Simulation summary

| Crystal | Symmetry | System | Theory | Remark | Result |
|---|---|---|---|---|---|
| Sc5AlIn2N8 | P2 | -0.75% biaxial strain in the (001) plane | mBJ | doubtful | electron effective mass 0.58 m_e |
| AlCuCaSb₂ | P3m1, trigonal | (0001) plane strained biaxially by -0.75% | GGA-PBEsol | - | volume per atom 25 Å3/atom |
| CrZnTe₂ | Pmmm, orthorhombic | - | GGA-PBE | not the ground state; doubtful: it includes the strain energy of another functional's geometry | heat of formation -0.1 eV/atom |
| MoW₆ | Fmmm, orthorhombic | (010) plane strained biaxially by -2% | PET-OMat-S (machine-learned potential) | - | total energy per atom referenced to zero strain 21.41 meV/atom; average in-plane normal stress (+ tensile, − compressive) -11.06 GPa |